Calculated properties

We ran LAK on r2SCAN geometries on an O atom (bonded to 1 In and 2 Ga at 1.90 to 2.18 Å) in amorphous indium gallium oxide with an atomic In:Ga ratio of 1:2 (non-defective cell, melt-quench realization 7) (remark: such values missed their lab check; a learned potential made the glass) and found that its ¹⁷O C_Q is -3.59 MHz.